Computed values

[harmonic transition-state theory on RPBE//rev-vdW-DF2] elementary step MoO2Br2(ads) + H(ads) → MoO2Br(ads) + HBr(ads) on tetragonal MoSi2(112) (Si termination) precovered with 7.3 H nm⁻², slab cell with a surface area of 1.24 nm² (remark: the surface itself rearranges; the layer rearranges into a higher form than its reference, and a lower one may exist; may be too fast, as any rise to the separated fragments isn't counted): log10 of the forward rate constant in s⁻¹ (200 °C, per site at unit coverages) = 3.1, log10 of the forward rate constant in s⁻¹ (300 °C, per site at unit coverages) = 5.1, log10 of the forward rate constant in s⁻¹ (400 °C, per site at unit coverages) = 6.5
[DD-PBE0 on HSE06 geometries] InP, Si incorporated on the In sublattice paired with O incorporated on the P sublattice, charge +1, spin 1/2, about Cs symmetry, nucleus: In with 4 P at 2.55 to 2.57 Å, 4.16 Å from the atom with the most spin, mean of 2 alike (remark: this charge is never the stable one): net spin on the atom (in its Voronoi cell) = 0.013 electrons
[r2SCAN ΔSCF on r2SCAN+rVV10 geometries] α-cristobalite SiO2(101) with 2.4 OSiMe3 and 2.4 OH per nm², C atom (in C5H5F3O2; bonded to H and 2 C) of reacted trifluoroacetylacetone (enol) (turned into C6H8F3O2 (with CH3 from the slab, on Si)), coverage 0.61 per nm² (remark: not checked against measurements; one of several forms of this termination; other products may be lower): core-level C 1s binding-energy shift (relative to C bonded to H and 2 C in gaseous Htfac) = -1.95 eV, initial-state part of the C 1s shift (relative to C bonded to H and 2 C in gaseous Htfac) = -1.11 eV, final-state (screening) part of the C 1s shift (relative to C bonded to H and 2 C in gaseous Htfac) = -0.84 eV
[B3LYP-D4/C-PCM with no outer waters] [Au(C5H7O2)(OH)]⁻ in aqueous solution, linear, singlet, ligand bound by 1 C; ligand, in any protonation state: acetylacetonate: bond length from Au to the ligand's C = 2.120 Å, bond length from Au to hydroxide = 2.061 Å
[HSE06 on r2SCAN geometries] amorphous form of In2O3, O atom (bonded to 4 In; to 3 In without the defect; 2.48 Å from the defect) at interstitial H (charge -1; as H on metal; nearest metals In at 1.8 Å, In at 2.0 Å, In at 2.9 Å, In at 3.1 Å and In at 3.1 Å) (remark: such values missed their lab check; a learned potential made the glass; usually not the lowest form at this charge; includes a lasting rearrangement of the glass): quadrupole coupling C_Q of ¹⁷O = -2.01 MHz
[HSE06 + a hydrogenic model with r2SCAN's band mass] luzonite Ga3AlAs4 [P-43m], Sn on Ga's site, an ordered alloy (remark: this method missed its lab check): transition level above valence band (+1/0) = 1.67 eV, transition level below conduction band (+1/0) = 0.00 eV
[GGA-PBEsol] MgO [Fm-3m], interstitial Fe, in the lowest form on its migration path (remark: a rival form or path lies close; not checked against measurements): relaxation volume (charge +2, Fermi level at the valence band top) = 25.6 Å³, relaxation volume (charge +2, Fermi level at the conduction band bottom) = 45.1 Å³
[r2SCAN+rVV10] polar orthorhombic Pca21 phase of Hf0.5Zr0.5O2 codoped with nitrogen on 3.12% and fluorine on 3.12% of the anion sites, stress-free, single Hf16Zr16O60N2F2 special quasirandom structure, collective polarization reversal through the Pbcm intermediate with oxygen crossing the cation planes: volume per cation site (at the transition state) = 32.95 Å³, calculated band gap (at the transition state) = 4.04 eV
[HSE] monoclinic ZrO2 [No. 14], Y incorporated on the Zr sublattice paired with N incorporated on the O sublattice, charge +3, spin 1/2, on the O site with 3 Zr at a mean 2.09 Å, about C1 symmetry, nucleus: N with 2 O at 1.34 to 1.36 Å and 2 Zr at 2.42 to 2.62 Å, part of the defect and with the most spin: isotropic ¹⁴N hyperfine coupling a = 41.3 MHz, axial ¹⁴N hyperfine coupling b (A∥ = a + 2b) = 40.1 MHz, quadrupole coupling eQVzz/h of ¹⁴N = 4.94 MHz, field-gradient asymmetry η = 0.41, net spin on the atom (in its Voronoi cell) = 0.646 electrons, net s spin on the atom (in its PAW sphere) = 0.022 electrons
[PBEsol on HSE06 geometries] GaAs, W interstitial, charge +3, spin 3/2, about Td symmetry, nucleus: As with 4 Ga at 2.51 to 2.53 Å and 1 W at 2.81 Å, 2.81 Å from the atom with the most spin, mean of 6 alike (remark: the isotropic part lacks core polarization; in a test radical the isotropic part was over 25% off the all-electron value): isotropic ⁷⁵As hyperfine coupling a = 1.33 MHz, axial ⁷⁵As hyperfine coupling b (A∥ = a + 2b) = 11.3 MHz
[r²SCAN] amorphous Ga-Zn oxide (Ga:Zn = 2:1), O atom (bonded to 1 Ga and 3 Zn at 1.90 to 2.03 Å), defect-free, quenched sample 6 (remark: such values missed their lab check; a learned potential made the glass): quadrupole coupling C_Q of ¹⁷O = -3.21 MHz, field-gradient asymmetry η = 0.79
[harmonic transition-state theory on r2SCAN+rVV10//rev-vdW-DF2] splitting of CH3OH* into CH3* + OH* on the mixed silicon/titanium-terminated Ti5Si3(0001) surface (remark: the same calculation in rev-vdW-DF2 missed its lab check on barriers; run without spin, with rev-vdW-DF2's change with spin added; the program warned about an electronic state): log10 of the forward rate constant in s⁻¹ (200 °C) = 5.6, log10 of the forward rate constant in s⁻¹ (300 °C) = 6.9, log10 of the forward rate constant in s⁻¹ (400 °C) = 7.8, log10 of the backward rate constant in s⁻¹ (300 °C, per site at unit coverages) = -22.4, log10 of the reaction probability per collision from the gas (300 °C) = -0.1